Calculated properties

## InAlAsSb (Pmc2_1, No. 26)
GGA-PBEsol results
formation energy: -0.16 eV/atom

## Zr4Ti2NbBi (Amm2)
GGA-PBEsol results
formation energy: -0.05 eV/atom

## La2BiTe (lanthanum bismuth telluride) (Cmme, No. 67)
r2SCAN+SOC results
formation energy: -1.58 eV/atom

## Y2HfTiZn12 intermetallic (P-6m2, No. 187)
GGA-PBEsol results
formation energy: -0.24 eV/atom

## Be2Mg5S4Se3 (R3m, No. 160)
r²SCAN results
formation energy: -1.36 eV/atom

## Cd3PbS2Te2 (Pm, No. 6)
rSCAN results
remark: doubtful: it includes the strain energy of another functional's geometry
formation energy: -0.50 eV/atom

## IrPtNiGa intermetallic (P4/nmm, No. 129)
r²SCAN results
remark: doubtful: it includes the strain energy of another functional's geometry
formation energy: -0.33 eV/atom

## CaBAsO5 (P3_121, No. 152)
LAK results
remark: doubtful: it includes the strain energy of another functional's geometry
formation energy: -2.41 eV/atom

## La2Co2O5 (lanthanum cobalt oxide) (Pbam, No. 55)
GGA-PBEsol results
remark: doubtful
formation energy: -2.32 eV/atom

## LaY2Co2B2C3 (I4/mmm, No. 139)
r²SCAN results
remark: doubtful: it includes the strain energy of another functional's geometry
formation energy: -0.31 eV/atom

## Zn2AuAl intermetallic (P4/mmm, No. 123)
r²SCAN results
formation energy: -0.06 eV/atom

## Nb3As2 (niobium arsenide) (P4/m, No. 83)
LDA results
remark: doubtful: it includes the strain energy of another functional's geometry
formation energy: -0.63 eV/atom

## AgCuZnSnSe4 (P1, No. 1)
GGA-PBEsol results
formation energy: -0.34 eV/atom

## GaSCl (P3m1, No. 156)
PET-MAD-S 1.6+D3(BJ) (machine-learned potential) results
formation energy: -1.13 eV/atom

## TiAl7 intermetallic (Fm-3m, No. 225)
r2SCAN+D3(BJ)-ATM results
formation energy: -0.15 eV/atom

## CdLa2MnO6 (cadmium lanthanum manganese oxide) (R-3, No. 148)
r²SCAN results
formation energy: -2.78 eV/atom

## RhAg2Cu2Al5 intermetallic (Cm, No. 8)
LDA results
remark: doubtful: it includes the strain energy of another functional's geometry
formation energy: -0.32 eV/atom

## W3TaS2Se4Te2 (P3m1), P3m1 order with 8% unlike pairs
mBEEF results
remark: doubtful: it includes the strain energy of another functional's geometry
formation energy: -0.46 eV/atom

## Zr3Pt intermetallic (Cmcm, No. 63)
r²SCAN results
formation energy: -0.62 eV/atom

## SrLaAlO4 (strontium lanthanum aluminate) (I4mm, No. 107)
MACE-MPA-0 (machine-learned potential) results
formation energy: -3.31 eV/atom

## FePd2PtNi4 intermetallic (Pm, No. 6)
MACE-MPA-0 (machine-learned potential) results
formation energy: -0.04 eV/atom

## Ga5N2As2Sb (Cm, No. 8)
r²SCAN results
formation energy: -0.18 eV/atom

## Tl3AlSn4 intermetallic (Cmmm, No. 65)
r²SCAN results
formation energy: 0.15 eV/atom

## Mn2Fe3Pt2Pd intermetallic (Pmm2, No. 25)
GGA-PBEsol results
remark: not the ground state
formation energy: -0.04 eV/atom